formula, space group, case, method, remark, result
Ba3Si4Se, "Pnma, orthorhombic", neutral vacant selenium site (Vac_Se), r²SCAN, -, total magnetic moment difference (cell with one vacancy minus perfect cell) 0.00 μB
gallium antimonate (GaSbO4), "P21/c, monoclinic", -, G₀W₀@r²SCAN, -, calculated G₀W₀ quasiparticle band gap 3.75 eV
Hg2OCl2, "P21/c, monoclinic", -, r²SCAN+D4, -, density 7.28 g/cc; energy above the convex hull of competing phases 41 meV per atom
La2MgTeSe3, "Pnma, orthorhombic", calcium atom occupying a lanthanum lattice site (Ca_La), "r²SCAN, against HSE06's band edges", -, donor CTL below the CB minimum 2.32 eV; energy of the defect's acceptor level (E_VBM = 0) 0.43 eV; distance of the deepest charge transition level from the closer band edge 0.43 eV; defect PL peak position 1.85 eV; classical capture barrier 1.87 eV
La2ScZrN4, Pmma, -, r²SCAN, -, density 6.76 g/cc; energy above the convex hull of competing phases 78 meV per atom; cohesive energy E_c 6.33 eV atom⁻¹; Fermi-level density of states 0.23 per eV per atom
Sr3Au4Al4, "I-43m, cubic", -, r²SCAN, -, magnetization M 0.00 μ_B/atom
CdZn2BeS4, "Pmn21, orthorhombic", -, r²SCAN, -, formation energy per atom -0.98 eV atom⁻¹
potassium metagallate (KGaO2), "Pbca, orthorhombic", -, HSE, -, calculated electronic band gap 4.95 eV
NaTi4SiN3, "Cmcm, orthorhombic", -, r²SCAN, -, magnetization M 0.03 μ_B/atom
Ag16Mg7PdSi8Se32, Cm, -, HSEsol, -, calculated band-gap energy (incl. SOC) 0.88 eV; density 5.10 g/cc; energy above the convex hull of competing phases 57 meV per atom
KSbO3, R-3, -, r²SCAN, -, formation energy per atom -1.78 eV atom⁻¹
Mg23RuMo8O48, "P1, triclinic", -, HSE, -, calculated band-gap energy (incl. SOC) 2.30 eV; density 4.37 g/cc; energy above the convex hull of competing phases 71 meV per atom
In4Nb3O6, "P-6m2, hexagonal", -, r²SCAN+rVV10, -, area-averaged γ of the equilibrium crystal shape (ECS) 0.89 J/m2; surface area fraction of the dominant form on the equilibrium crystal shape 55 %; flatness of the minimum-surface-energy crystal shape 2.35; degree of elongation of the equilibrium particle shape 1; particle sphericity from the Wulff construction 0.79; E_f of a 5 nm nanoparticle -1.800 eV atom⁻¹
Ba7Bi2Te4, "P1, triclinic", -, r²SCAN+rVV10, -, formation energy per atom -1.68 eV atom⁻¹
YFe2O5, "Pbam, orthorhombic", -, r²SCANh, -, magnetization M 0.00 μ_B/atom
MoCd7As16, "I222, orthorhombic", (010)-oriented surface, r²SCAN+rVV10, -, surface formation energy 0.59 J/m2
TiGe3O8, P21/c, -, r²SCAN, -, magnetization M 0.00 μ_B/atom
LiAl2O2N, Cmc21, -, G0W0 with the Bethe-Salpeter equation (from r²SCAN), -, calculated optical band gap (G0W0-BSE) 6.49 eV; lowest G₀W₀-BSE excitation energy at Q = 0 6.50 eV; calculated electron–hole binding energy counted in the optical gap E_opt 0.44 eV
Cs3Mo2O8, "P1, triclinic", -, r²SCAN+U, -, density 4.13 g/cc; energy above the convex hull of competing phases 40 meV per atom
PrFeB4, "I4/mmm, tetragonal", -, r²SCAN, -, density 6.09 g/cc; energy above the convex hull of competing phases 39 meV per atom; Fermi-level density of states 0.20 per eV per atom
LaCo2P4, I4/mmm, -, GGA-PBEsol, -, density 5.67 g/cc; energy above the convex hull of competing phases 87 meV per atom; Fermi-level density of states 0.63 per eV per atom
quadruple perovskite YCu3Fe4O12, Im-3, -, r²SCAN+U, -, formation energy per atom -1.61 eV atom⁻¹
La6AgSb5, "I4/mmm, tetragonal", -, r²SCAN, -, V/N 32.9 Å³ per atom
Sr7Cu16CdSi8Se32, C2, (011) surface, r²SCAN, may be polar, surface formation energy 0.35 J/m2